First-principles data

Formula; System; Theory; Remark; Result
amorphous ternary oxide containing indium and gallium in a mole ratio of 1 to 1; "In atom (bonded to 5 O; 3.20 Å from the defect) at an O vacancy holding two H (charge 0; as two H on metals; the missing O was bonded to 3 Ga; nearest metals Ga at 1.6 Å, Ga at 2.1 Å, Ga at 2.4 Å, In at 3.3 Å and Ga at 3.4 Å)"; LAK on r2SCAN geometries; "such values missed their lab check, which had only other elements; a learned potential made the glass; includes a lasting rearrangement of the glass"; quadrupole coupling C_Q of ¹¹⁵In -275 MHz
amorphous In-Ga-Zn oxide (In:Ga:Zn = 10:1:1); In atom (bonded to 6 O at 2.07 to 2.48 Å) (the higher in coupling of 2 such), defect-free, quenched sample 6; DFT (r2SCAN); "such values missed their lab check, which had only other elements; a learned potential made the glass; the sign means little, as η is near 1"; "quadrupole coupling C_Q of ¹¹⁵In 196 MHz; field-gradient asymmetry η 0.97"
a-In–Ga–Zn–O with cation ratio In:Ga:Zn = 3:2:1; In atom (bonded to 5 O at 2.08 to 2.32 Å), quenched, defect-free, sample ID 4; HSE06 on r2SCAN geometries; "such values missed their lab check, which had only other elements; a learned potential made the glass"; quadrupole coupling C_Q of ¹¹⁵In -303 MHz
a-In–Ga–Zn–O with cation ratio In:Ga:Zn = 4:1:1; "In atom (bonded to 5 O; to 6 O without the defect; 2.31 Å from the defect) at an O vacancy (charge 0; the missing O was bonded to 3 In and 2 Zn; nearest metals In at 1.5 Å, In at 2.3 Å, In at 2.4 Å, Zn at 2.4 Å and Zn at 2.5 Å)"; DFT (r2SCAN); "such values missed their lab check, which had only other elements; a learned potential made the glass; the sign means little, as η is near 1"; "quadrupole coupling C_Q of ¹¹⁵In -156 MHz; field-gradient asymmetry η 0.91"